First-principles data

Ba2MgC6O6N6 (#148), S substitutional on N (S_N) by r2SCAN with HSE06 band edges (remark: further charges may be stable) => full width at half maximum of the emission band at 300 K for hole capture at charge 0 0.66 eV
α-boron suboxide, (01-12)-oriented surface, top layer B, then 2 B, from the bulk band edges by hybrid DFT (HSE06) => ionization potential 6.20 eV